First-principles data

Calculations on the (010) surface of Cu2CdGeTeSe3 (Cm) with r2SCAN+rVV10 yield a surface energy γ of 0.57 J/m².

Calculations on the (11-1) surface of Bi5Ga2O12 (C2/m) with r2SCAN+rVV10 yield a surface energy γ of 0.66 J/m².

Calculations on the (110) surface of Bi2WO6 (Aea2) with r2SCAN yield a surface energy γ of 0.57 J/m².

Calculations on a (1 1 2)-oriented D022 tantalum trialuminide surface with r2SCAN yield a surface energy γ of 1.80 J/m².